First-principles data

crystal, symmetry, case, functional, remark, isotropic ²⁹Si hyperfine coupling a [MHz], axial ²⁹Si hyperfine coupling b (A∥ = a + 2b) [MHz]
β-Si3N4, P63/m, "O on N's site next to a vacancy of N, charge -1, spin 1/2, on the N site with 3 Si at a mean 1.73 Å and the N site with 3 Si at a mean 1.74 Å, about Cs symmetry, nucleus: Si with 4 N at 1.72 to 1.75 Å, 3.14 Å from the atom with the most spin, mean of 2 alike", HSE, the isotropic part lacks core polarization, -12.7, -0.96
α-quartz SiO2, P3221, "P on Si's site, charge 0, spin 1/2, about C2 symmetry, nucleus: Si with 4 O at 1.61 to 1.62 Å, 3.02 Å from the atom with the most spin, mean of 2 alike", PBEsol on HSE06 geometries, this charge is never the stable one; the isotropic part lacks core polarization, 0.60, -1.11
elemental silicon (Si), -, "interstitial titanium, charge +1, spin 3/2, about Td symmetry, nucleus: Si with 4 Si at 2.33 to 2.42 Å and 1 Ti at 2.47 Å, 2.47 Å from the atom with the most spin, mean of 4 alike", PBEsol on HSE06 geometries, the isotropic part lacks core polarization, -4.04, -0.42
4H-carborundum, -, "defect pair of interstitial hydrogen and substitutional chlorine on the carbon site, 4H polytype, charge -1, spin 1/2, on the hexagonal site of C, about C1 symmetry, nucleus: Si with 3 C at 1.83 to 1.84 Å, 1 Cl at 2.47 Å and 2 Si at 2.64 Å, with the most spin", DD-PBE0 on HSE06 geometries, the isotropic part lacks core polarization, -92.7, -41.5